Computed values

formula & case & functional & remark & result \\
\hline
amorphous oxide of Ga and Zn in the atomic ratio 2:1 & O atom (bonded to 2 Ga and 1 Zn; 2.82 Å from the defect) at an O vacancy holding one H (charge +1; as H on metal; the missing O was bonded to 3 Ga; nearest metals Ga at 1.8 Å, Ga at 1.9 Å, Ga at 2.9 Å, Ga at 3.5 Å and Zn at 3.5 Å) & r2SCAN meta-GGA & such values missed their lab check; a learned potential made the glass & quadrupole coupling C_Q of ¹⁷O 5.78 MHz; field-gradient asymmetry η 0.35 \\
amorphous indium gallium zinc oxide with an atomic ratio of In:Ga:Zn = 1:2:1 & O atom (bonded to 1 In, 1 Ga and 1 Zn; 3.92 Å from the defect) at an O vacancy with one H 3.9 Å away (charge -1; as H on metal; the missing O was bonded to 1 In and 2 Ga; the metals nearest to the vacant site are In at 1.4 Å, Ga at 1.7 Å, Zn at 2.2 Å, Ga at 2.8 Å and Zn at 3.6 Å) & HSE06 on r²SCAN geometries & such values missed their lab check; a learned potential made the glass; metals trap two of the electrons, and in HSE06 such forms are almost never as stable as charge +1; the sign means little, as η is near 1 & quadrupole coupling C_Q of ¹⁷O -3.38 MHz \\